{"compound": "SnB2O3F2", "space_group": "P31m", "system": "sheet, 1 layer", "method": "r2SCAN+rVV10", "remark": "doubtful", "EA [eV]": 6.04}
{"compound": "monoclinic VAlO3", "space_group": "P21/m", "system": "(100) surface, 14.7-Å-thick slab", "method": "DFT-HSE06", "remark": "not the ground state", "EA [eV]": 3.54}
{"compound": "Hf2SnS4Se2", "space_group": "Cm", "system": "sheet, 1 layer", "method": "WC", "remark": "doubtful", "EA [eV]": 5.40}
{"compound": "Sr2MnTeO6", "space_group": "I4/m", "system": "(100) surface, 11.2 Å film", "method": "DFT-PBEsol", "remark": "not the ground state", "EA [eV]": 4.45}
{"compound": "Te", "space_group": "P3121", "system": "(0001) surface, 6.0 Å film", "method": "DFT-r2SCAN", "EA [eV]": 5.55, "measured": "Te (hexagonal, P3121): electron affinity 4.44 eV"}
{"compound": "InSiO3", "space_group": "P-31m", "system": "(11-20) surface, 4.8 Å film", "method": "DFT-PBEsol", "EA [eV]": 4.81}
{"compound": "trigonal TeAsCl", "space_group": "P3m1", "system": "two-dimensional crystal, 1L", "method": "DFT (LDA)", "remark": "doubtful", "EA [eV]": 3.81}
{"compound": "cubic RhAsTe", "space_group": "P213", "system": "(001) surface, 6.2-Å-thick slab", "method": "DFT-HSE06", "EA [eV]": 4.36}